{"formula": "cubic BAs", "sg": "F-43m, no. 216", "case": "F_As center, 1 x 10^20 uncharged defects per cm³, fluorine relaxed away from the ideal site", "xc": "r2SCAN + T-matrix and Boltzmann transport", "remark": "this method missed its lab check", "avg. phonon-defect scattering rate (ΔM only, f = 1.5 THz) [ns⁻¹]": 0.12, "avg. phonon-defect scattering rate (ΔM only, f = 2 THz) [ns⁻¹]": 0.36, "avg. phonon-defect scattering rate (ΔM only, f = 3 THz) [ns⁻¹]": 1.8, "avg. phonon-defect scattering rate (ΔM only, f = 4 THz) [ns⁻¹]": 6.1, "avg. phonon-defect scattering rate (ΔM only, f = 6 THz) [ns⁻¹]": 36, "avg. phonon-defect scattering rate (ΔM only, f = 8 THz) [ns⁻¹]": 58}
{"formula": "interstitial O in amorphous InGaZnO4", "case": "at a site where it rests at charge 0 as a peroxide ion, with O bonded to Ga at 1.91 Å, In at 2.13 Å, and O bonded to In at 2.19 Å, In at 2.33 Å, Fermi level at the conduction band minimum, against ½O2", "xc": "DFT (r2SCAN)", "remark": "a learned potential made the glass; not checked against measurements, and a related check on crystals missed; one site in one model; includes a lasting rearrangement of the glass", "formation energy of the defect in the -2 charge state [eV]": -0.86}
{"formula": "bare Ir(111)", "case": "C atom (in C14H17Ru; bonded to H and 2 C, and to Ir of the surface; one of 2 alike) of reacted Ru(EtCp)2 (split into C14H17Ru (on Ir) and H (on Ir)), coverage 0.98 per nm²", "xc": "RPBE ΔSCF on r2SCAN+rVV10 geometries", "remark": "not checked against measurements; other products may be lower", "C 1s binding energy shift relative to C bonded to H, 2 C and Ru in gas-phase Ru(EtCp)2 (1.43, 1.43 and 2.18 Å from its heavy neighbors), with the adsorbate-free surface's work function added [eV]": -0.32}
{"formula": "Ge", "sg": "P63/mmc", "case": "prismatic stacking fault on (11-20), with a shift of 1/2[1-101]", "xc": "LDA on r2SCAN geometries", "remark": "not checked against measurements", "fault energy per unit area [mJ/m²]": 477}
{"formula": "CH2C(CH2)CHO* + O* → CH2C(CH2)CO* + OH* on Ru(10-11)", "xc": "rev-vdW-DF2", "remark": "this method missed its lab check", "activation energy relative to the separately adsorbed reactants [eV]": 1.50}
{"formula": "Si0.5Ge0.5(100)-(2×1), with one H on each dimer atom", "case": "etch step (*Ge)(*GeH)(*Si)SiH + HF(g) → (*GeH)(*Si)SiHF + *GeH (HF breaking the Si-Ge back bond), at the Si that starts bonded to H at 1.49, Si at 2.36, Ge at 2.40 and Ge at 2.45 Å, whose 2.40 Å bond breaks, 1.22 nm² cell", "xc": "transition-state theory on rev-vdW-DF2//r2SCAN+rVV10", "remark": "r2SCAN+rVV10 missed its lab check on barriers; one random arrangement of the alloy", "log10 of the rate of passage through the TS in s⁻¹ per free site from the gas-phase reactant at 1 Torr and 25 °C": -16.3, "log10 of the rate of passage through the TS in s⁻¹ per free site from the gas-phase reactant at 1 Torr and 250 °C": -7.9, "log10 of the rate of passage through the TS in s⁻¹ per free site from the gas-phase reactant at 1 Torr and 600 °C": -3.4, "log₁₀[k(25 °C)/s⁻¹] for reaction from the adsorbed complex": -10.3, "log₁₀[k(250 °C)/s⁻¹] for reaction from the adsorbed complex": -0.7}
{"formula": "an interstitial O2 molecule in amorphous In-Zn oxide (In:Zn = 1:2)", "case": "at a site beside a void where it rests at charge 0 as a triplet O2 molecule, with O bonded to In at 2.52 Å, In at 2.55 Å, and O bonded to Zn at 2.49 Å, Fermi level at the conduction band minimum, against O2 gas", "xc": "DD-PBE0", "remark": "a learned potential made the glass; not checked against measurements, and a related check on crystals missed; without dispersion; one site in one model; includes a lasting rearrangement of the glass", "formation energy of the defect in the -2 charge state [eV]": -0.33}
{"formula": "monoclinic HfO2", "sg": "P21/c", "case": "C on O's site next to Y on Hf's site, charge +3, at a 3-fold site of O, C1 symmetry, local vibrational mode: the highest of 2, mainly a stretch of O-C", "xc": "DFT (r2SCAN)", "remark": "its lab check passed, but had no case like this", "harmonic isotope shift ν(¹³C) − ν(¹²C) for substitution of the defect C atom [cm-1]": -36.3, "harmonic isotopic shift on replacing ¹⁶O with ¹⁸O at a site 1.29 Å from the defect's C [cm-1]": -18.9}
{"formula": "decomposition of chemisorbed or physisorbed CH3CH2CH2CH2 to surface-bound CH3CH2CH2CH and H on Al/Ni-terminated NiAl(110)", "xc": "RPBE//rev-vdW-DF2", "remark": "not checked against measurements", "ΔE of reaction with adsorbates at infinite separation [eV]": 0.41}
{"formula": "SiO2(101) surface (α-cristobalite) bearing 4.9 OH/nm² as single silanols", "case": "reaction O-H* + O-AlCl2* → (O)2AlCl* + HCl (later ligand exchange; following O-H* + AlCl3 → O-AlCl2* + HCl; the grafted Al is bonded to one O and one OH of the surface), A = 1.63 nm² per surface cell", "xc": "HSE06-D3(BJ)//r2SCAN+rVV10", "remark": "not checked against measurements", "reaction energy including product desorption [eV]": 1.50, "energy of reaction to the separated products, best of the sites examined [eV]": 1.41, "reaction energy to the adsorbed products, before desorption [eV]": 1.26, "desorption energy of the volatile product [eV]": 0.24}
{"formula": "gaseous Si(OMe)2", "case": "name: dimethoxosilicon", "xc": "B2GP-PLYP-D3(BJ)//ωB97X-D3(BJ)", "remark": "not checked against measurements", "vertical ionisation energy (VIE) [eV]": 9.09, "adiabatic IP [eV]": 8.43}
{"formula": "adsorbate-free wurtzite-type ZnO(10-10)", "case": "C atom (in C9H24HfN3; bonded to 3 H and N; one of 3 alike) of the adsorbed product of the step Hf(NEtMe)4 → Hf(NEtMe)3* + NEtMe*, θ = 0.75 nm⁻²", "xc": "r2SCAN ΔSCF on r2SCAN+rVV10 geometries", "remark": "not checked against measurements; the product may have lower forms", "ΔBE(C 1s) relative to C bonded to 3 H and 1 N in Hf(NEtMe)4(g) [eV]": 0.03, "C 1s core-level shift in the initial-state approximation, referenced to C bonded to 3 H and one N in the free Hf(NEtMe)4 molecule [eV]": 1.17, "C 1s final-state shift vs. C bonded to 3 H and N in TEMAHf vapor [eV]": -1.14}
{"formula": "a-Si3N4 with 4.3 NH2/nm² and 4.3 NH/nm²", "case": "etch step (*N)3Si(NH2) + HF(g) → (*N)3SiF + NH3(g) (HF replacing NH2, with a neighbouring group of the surface as the proton's relay), Si site with initial Si-N bond lengths of 1.72, 1.75, 1.77 and 1.77 Å, cleavage of the 1.72 Å bond, 1.16 nm² surface cell", "xc": "HSE06-D3(BJ)//r2SCAN+rVV10", "remark": "one patch of a glass that a learned potential made; one site of one small amorphous model; the surface is metastable, as it has a lower form", "calculated HOMO–LUMO gap of the thin slab before the step, including surface states [eV]": 4.34, "position of the slab's highest filled level prior to reaction, with the vacuum level set to zero [eV]": -5.17, "slab conduction band minimum (CBM) including surface states, relative to vacuum, before reaction [eV]": -0.83}
{"formula": "pseudomorphic Pt/ML-WS2, where ML denotes a single layer of WS2", "xc": "rev-vdW-DF2", "remark": "the same calculation in r2SCAN+rVV10 missed its lab check on wetting; the program warned about an electronic state", "E_b per atom at 1 ML vs. free atoms (positive = bound) [eV]": 3.98}
{"formula": "gas-phase ion-pair formation e⁻ + GeCl(OMe) → GeCl⁺ + OCH3⁻ + e⁻", "xc": "ωB97M-V//ωB97X-D3(BJ)", "remark": "not checked against measurements", "thermochemical onset at 0 K [eV]": 9.72}
{"formula": "the aqueous oxidation of the Ge-H bond of GeH(SiH3)2-H (a cluster model of SiGe) by H2O2", "case": "3 further explicit waters, etchant at 1 mol/L, one-step oxidation", "xc": "r2SCAN-D4/SMD//B3LYP-D4", "remark": "this method missed its lab check; the change with temperature is unreliable; B3LYP-D4 and ωB97M-V disagree, so the saddle may be misplaced; ωB97M-V's barriers for Ge and SiGe are far above those from measured etch rates", "log10 k (Eyring, per bond, k in s⁻¹, 80 °C, 1 M etchant)": -1.5}
{"formula": "gas-phase reaction PI → P + I", "xc": "a collision-limit estimate on ωB97M(2)//PBE0-D3(BJ)", "remark": "not checked against measurements", "upper-limit estimate of log10(k_∞ / s⁻¹) at T = 200 °C": -7.8, "upper-limit estimate of log10(k_∞ / s⁻¹) at T = 300 °C": -3.9, "upper-limit estimate of log10(k_∞ / s⁻¹) at T = 400 °C": -1.2}
{"formula": "missing O atom with F added, near the boundary of amorphous Al2O3 on amorphous In3GaZn2O8", "case": "at a depth of 1.3 Å in amorphous In3GaZn2O8 from interface 1", "xc": "DFT (r2SCAN)", "remark": "one site in one model; a nearby site is lower; a lower state of another sort isn't counted; a lower structure may be missing; not checked against measurements", "passivation energy with respect to molecular F2 for E_F at midgap of amorphous In3GaZn2O8 (exothermic < 0) [eV]": -3.69, "ΔE of the reaction defect + HF → passivated defect + 1/2 H2 at E_F = midgap of amorphous In3GaZn2O8 (ΔE < 0 exothermic) [eV]": -0.88}
{"formula": "the aqueous cleavage of the Ge-Ge bond of Ge(GeH3)F2-GeH3 (a cluster model of germanium) by F⁻", "case": "3 further explicit waters, etchant at 1 mol/L, associative path", "xc": "ωB97M-V/SMD//B3LYP-D4", "remark": "this method missed its lab check", "ΔE_el(separated reactants → reactant complex) [kJ/mol]": -37.9, "electronic energy of the first intermediate (adduct) relative to the separated reactants [kJ/mol]": -60.9, "electronic energy of TS2 (Ge–O bond formation) relative to separated reactants [kJ/mol]": -6.7, "INT2 (adduct) electronic energy relative to infinitely separated reactants [kJ/mol]": -11.3, "electronic energy of the third transition state relative to the separated reactants (Ge-Ge breaks) [kJ/mol]": 55.6, "electronic energy of the third intermediate relative to the separated reactants (with the bond broken and a new group on the center) [kJ/mol]": 42.2}
{"formula": "surface-bound N(CH3)2 on the mixed Al/Sc-terminated (111) plane of Al3Sc", "case": "in-plane cell area 1.16 nm²", "xc": "optB88-vdW//rev-vdW-DF2", "remark": "not checked against measurements", "average formation energy ΔE_form per adsorbed species at 0.9 adsorbates/nm², with gaseous CH4, NH3 and H2 as references [eV]": 1.00, "average formation energy ΔE_form per adsorbed species at 1.7 adsorbates/nm², with gaseous CH4, NH3 and H2 as references [eV]": 0.96, "average formation energy ΔE_form per adsorbed species at 2.6 adsorbates/nm², with gaseous CH4, NH3 and H2 as references [eV]": 0.97, "average formation energy ΔE_form per adsorbed species at 3.4 adsorbates/nm², with gaseous CH4, NH3 and H2 as references [eV]": 0.97, "average formation energy ΔE_form per adsorbed species at 4.3 adsorbates/nm², with gaseous CH4, NH3 and H2 as references [eV]": 1.12, "average formation energy ΔE_form per adsorbed species at 5.2 adsorbates/nm², with gaseous CH4, NH3 and H2 as references [eV]": 1.18}
{"formula": "non-crystalline Al2O3 with 7.2 surface OH groups per square nanometer", "case": "reaction [C5H7O2]* + Ru(EtCp)2 → EtCp* + [C5H7O2]Ru(EtCp)* (Ru(EtCp)2 = bis(ethylcyclopentadienyl)ruthenium) at a full inhibitor layer of acetylacetone (enol) (bound by Hacac + OH* → C5H7O2* + H2O; 3.6 per nm²), less one molecule per cell,, A = 1.11 nm² per cell", "xc": "rev-vdW-DF2//r2SCAN+rVV10", "remark": "not checked against measurements; from a constrained structure, not a true saddle; one patch of a glass that a learned potential made; the slab has a lower form", "transition-state level, with the zero of energy at the separated reactants [eV]": 5.54, "activation energy from the adsorbed state [eV]": 6.19}
{"formula": "Si2ON2", "sg": "Cmc21", "case": "interstitial Al", "xc": "r2SCAN with HSE06 band edges", "remark": "a lower state may be missing; the guest may have taken a host atom's site; the host's gap may be too narrow; the carriers probably lie mostly on the host's atoms", "(0/+1) defect level above the top of the valence band [eV]": 3.77, "(0/+1) defect level below the bottom of the conduction band [eV]": 2.84, "(-1/0) defect level above the top of the valence band [eV]": 4.62, "(-1/0) defect level below the bottom of the conduction band [eV]": 2.00, "(-2/-1) defect level above the top of the valence band [eV]": 5.31, "(-2/-1) defect level below the bottom of the conduction band [eV]": 1.30}
{"formula": "Mo/Ti3SiN4/Mo via interface, bcc (110) on both sides, with ≈10 Å of melt-quenched Ti3SiN4", "case": "lowest-E of 3 small models, layers in order from the bottom up, parallel close-packed rows", "xc": "DFT (r2SCAN)", "remark": "a learned potential made the glass", "average net charge of the interlayer's nitrogen atoms from Bader partitioning [e]": -1.75, "average net charge of the interlayer's titanium atoms from Bader partitioning [e]": 1.76, "average net charge of the interlayer's silicon atoms from Bader partitioning [e]": 0.82}
{"formula": "anion dissociation (PF5⁻ → PF4⁻ + F, gas phase)", "xc": "ωB97M-V//ωB97X-D3(BJ)", "remark": "not checked against measurements", "dissociation energy D_0 [eV]": 3.37}
{"formula": "an isolated pair of neutral Be and Co atoms", "case": "lowest electronic state found, relative to the separate atoms", "xc": "scalar-relativistic r2SCAN", "remark": "not checked against measurements", "V(r = 0.35 Å) [eV]": 623.3, "V(r = 0.4 Å) [eV]": 441.1, "V(r = 0.45 Å) [eV]": 322.1, "V(r = 0.5 Å) [eV]": 239.5}
{"formula": "Br⁻ formation from gaseous MnBr(CO)4 by electron-induced ion-pair dissociation, leaving Mn(CO)4⁺", "xc": "r2SCAN-D4//ωB97X-D3(BJ)", "remark": "not checked against measurements; a ground state's spin is unsure", "thermochemical onset at 0 K [eV]": 7.93}
{"formula": "eta-AuSn4", "sg": "Ccce, no. 68", "case": "r2SCAN-optimized geometry with lattice parameters c < a < b", "xc": "LAK + Boltzmann transport with a constant relaxation time", "remark": "the same calculation in r2SCAN missed its lab check on Hall coefficients for a constant mean free path", "ordinary Hall coefficient R_0 at 295 K in a weak field parallel to a (negative for electron-like carriers) [×10⁻¹⁰ m³/C]": 1.33, "weak-field ordinary Hall coefficient at 295 K with the magnetic field along the b axis [×10⁻¹⁰ m³/C]": -3.12, "initial slope dρ_H/dB of the ordinary Hall resistivity at 295 K for B ∥ c (negative if electron-like) [×10⁻¹⁰ m³/C]": -0.157, "orientationally averaged weak-field ordinary Hall coefficient at 295 K [×10⁻¹⁰ m³/C]": -0.649}
{"formula": "dissociative electron attachment to gas-phase S2F2 yielding SF⁻ + SF", "case": "parent molecule: disulfur difluoride", "xc": "ωB97M-V//ωB97X-D3(BJ)", "remark": "not checked against measurements", "thermochemical onset at 0 K [eV]": 1.08}
{"formula": "an extra Ba atom in hydrogenated amorphous silicon carbonitride (SiCN:H) with 39% H", "case": "charge +1, Fermi level at mid-gap, mean over cells' lowest sites", "xc": "r2SCAN+rVV10 on r2SCAN geometries", "remark": "not checked against measurements; the glass is a bond-switching model; charge or spin leaves the guest in some cells; the glass settled further in some cells", "formation energy with μ_Ba = E(bulk Ba) [eV]": -0.47, "E_sol (ref. free Ba atom) [eV]": -2.67}
{"formula": "pristine Mo(110)", "case": "MoF6 adsorbed, supercell area 1.12 nm², p_gas = 10 Pa", "xc": "transition-state theory on rev-vdW-DF2//r2SCAN+rVV10", "remark": "this method missed its lab check on desorption", "log10 of the equilibrium fractional coverage of the molecular (non-dissociated) precursor state at 250 °C, ignoring its reactions": 0.0}
{"formula": "gaseous TaCl4(dmp)⁺", "case": "doublet, cation of: tetrachloro(3-dimethylaminopropyl)tantalum", "xc": "ωB97X-D3(BJ)", "remark": "the ion is at best metastable", "max. Hirshfeld spin on any one Cl atom": 0.04, "Hirshfeld spin population on the 3-dimethylaminopropyl ligand": 0.75}
{"formula": "zinc blende AlN with Yb on 33.3% of the cation sites", "case": "stress-free, one quasi-random Al32Yb16N48 cell", "xc": "DFT (r2SCAN)", "remark": "not checked against measurements", "energy relative to the wurtzite-type (B4) structure [meV per formula unit]": 99.7}